DFT results

Q: What does DFT-PBE give for trigonal CaCdPt₅Zn₅ (space group #156)?
A: The calculated bandgap energy is 0.00 eV.

Measurements on unstrained C (diamond, Fd-3m) find a band gap of 5.48 eV (0 K).
Q: What does DFT-PBEsol give for C (space group Fd-3m) (+3% biaxial strain in the (110) plane)?
A: The calculated bandgap energy is 3.66 eV.